crystal & symmetry & method & ΔEf [eV/atom] \\
\hline
Pb3S2Se & C2/c & LDA & -0.60 \\